First-principles data

PBEsol on HSE06 geometries predicts that substitutional zinc adjacent to substitutional indium in diamond cubic Si (charge 0, spin 1/2, about Cs symmetry, nucleus: Si with 3 Si at 2.33 to 2.37 Å and 1 Zn at 2.38 Å, with the most spin, mean of 2 alike) (remark: the cell is far too small for this state; the isotropic part lacks core polarization) has an isotropic hyperfine constant a(²⁹Si) of -24.0 MHz and an axial spin-dipolar term b of the ²⁹Si A-tensor (A∥ = a_iso + 2b) of -10.1 MHz.